First-principles data

Q: What does MACE-MPA-0 (machine-learned potential) give for V_O[0] (next to 4 Cu) in Ag3Cu5O4 in #8 (24-atom cell, from the pure elements)?
A: The ΔEf is 2.8 eV.

Q: What does DFT (r2SCAN) give for In_i[0] in InAlS3 in #194 (30-atom cell, from the pure elements) (remark: doubtful: it includes the strain energy of another functional's geometry)?
A: The ΔEf is 3.2 eV.

Q: What does PET-OMat-S (machine-learned potential) give for Li_i[0] in YSc3InN5 in #8 (30-atom cell, from the pure elements)?
A: The ΔEf is 1.9 eV.

Q: What does DFT (PBEsol) give for V_In[0] in In2AlAs3 in #119 (30-atom cell, from the pure elements)?
A: The ΔEf is 3.4 eV.

Q: What does DFT (PBEsol) give for a neutral Al-on-Zn antisite in ZnAl2O4 spinel in Fd-3m (28-atom cell, from the pure elements) (remark: doubtful: it includes the strain energy of another functional's geometry)?
A: The ΔEf is 0.2 eV.

Task: estimate the SevenNet-l3i5 (machine-learned potential) result for H_i[0] in Hf3NbO8 in #25 (24-atom cell, from the pure elements).
Answer: ΔEf 1.2 eV

Q: What does DFT (r2SCAN) give for a neutral Al-on-La antisite in LaAlSi in I41md (30-atom cell, from the pure elements)?
A: The ΔEf is 4.3 eV.

Q: What does DFT (r2SCAN) give for Tl_Rb[0] in RbTlTe in #62 (24-atom cell, from the pure elements)?
A: The ΔEf is 1.5 eV.

Task: estimate the DFT (PBEsol) result for V_Se[0] in 2H-tungsten diselenide (24-atom cell, W-rich) (remark: doubtful: it includes the strain energy of another functional's geometry).
Answer: ΔEf 2.2 eV

Task: estimate the DFT (PBE) result for Ga_Sb[0] in GaAlAsSb in #160 (28-atom cell, from the pure elements).
Answer: ΔEf 1.6 eV

Task: estimate the DFT (PBE) result for V_O[0] (site 1 of 3) in gallium(III) oxide (Ga2O3) in #2 (30-atom cell, Ga-rich).
Answer: ΔEf 0.8 eV

Q: What does LAK give for V_P[0] in boron phosphide (BP) in #194 (48-atom cell, P-rich) (remark: doubtful: it includes the strain energy of another functional's geometry)?
A: The ΔEf is 6.9 eV.

Task: estimate the PET-OMAD-S (machine-learned potential) result for Al_Cu[0] in PtCuAl4 in #97 (24-atom cell, from the pure elements).
Answer: ΔEf 0.6 eV

Q: What does SevenNet-0 (machine-learned potential) give for a neutral Zr-on-Hf antisite in HfZrO4 in I41/a (24-atom cell, from the pure elements)?
A: The ΔEf is 0.6 eV.

Task: estimate the r²SCAN+D3(BJ)-ATM result for a neutral Se vacancy (site 3 of 8) in Hf4TiS2Se8 in P3m1 (45-atom cell, from the pure elements) (remark: doubtful: it includes the strain energy of another functional's geometry).
Answer: ΔEf 4.0 eV

Q: What does PBE+D3(BJ) give for V_Hf[0] in HfPtSSe3 in #6 (24-atom cell, from the pure elements)?
A: The ΔEf is 6.7 eV.

Task: estimate the PET-OMAD-S (machine-learned potential) result for Nb_Ti[0] (site 1 of 2) in Ti2NbTa2C5 in #8 (30-atom cell, from the pure elements).
Answer: ΔEf 0.8 eV

Task: estimate the MACE-MPA-0+D3(BJ) (machine-learned potential) result for V_P[0] in LaZnPO in #129 (under -2.4% of biaxial strain in the (001) plane (on the ordered crystal's own axes), 32-atom cell, from the pure elements).
Answer: ΔEf 2.2 eV

Task: estimate the DFT (LDA) result for V_Ge[0] (site 5 of 5) in Sn2Ge5Si5 in #156 (36-atom cell, from the pure elements) (remark: doubtful: it includes the strain energy of another functional's geometry).
Answer: ΔEf 3.3 eV

Q: What does MACE-MPA-0+D3(BJ) (machine-learned potential) give for V_O[0] (next to 1 I and 1 Mg) in MgI2O6 in #143 (27-atom cell, from the pure elements)?
A: The ΔEf is 2.1 eV.

Task: estimate the PET-MAD-S 1.6 (machine-learned potential) result for H_i[0] in NbSSe in #6 (36-atom cell, from the pure elements) (remark: doubtful: it includes the strain energy of another functional's geometry).
Answer: ΔEf -0.3 eV

Q: What does DFT (LDA) give for V_Ga[0] in gallium phosphide (GaP) in #166 (28-atom cell, Ga-rich)?
A: The ΔEf is 3.0 eV.

Task: estimate the DFT (PBE) result for V_Mg[0] in MgZnO2 in #156 (under +2% of biaxial strain in the (0001) plane, 36-atom cell, from the pure elements) (remark: doubtful: it includes the strain energy of another functional's geometry).
Answer: ΔEf 8.5 eV

Q: What does DFT (r2SCAN) give for a neutral Mo vacancy in W2MoSi6 in C222 (36-atom cell, from the pure elements) (remark: doubtful: it includes the strain energy of another functional's geometry)?
A: The ΔEf is 3.0 eV.